Calculated properties

When Al<sub>5</sub>CoRu<sub>5</sub>Nb (I-4m2) is calculated with SevenNet-l3i5 (machine-learned potential), the VRH shear modulus G is 69.19 GPa, the modulus of elasticity (Hill average) is 187.2 GPa, the second-order elastic constant C<sub>11</sub> is 302.5 GPa, the second-order elastic constant C<sub>12</sub> is 155.7 GPa, the second-order elastic constant C<sub>13</sub> is 170.1 GPa and the second-order elastic constant C<sub>33</sub> is 315.4 GPa.
When GaIrTiBe (F-43m) is calculated with HSE06, the calculated direct band gap is 1.338 eV and the reciprocal of the direction-averaged inverse hole effective mass is 0.467 m_0.